DFT results

compound	symmetry	functional	nearest-neighbour bond length d(Cr–Rh) [angstrom]	nearest-neighbour bond length d(Rh–Cu) [angstrom]
intermetallic Cr2Rh3Cu	#123	DFT (r2SCAN)	2.61	2.63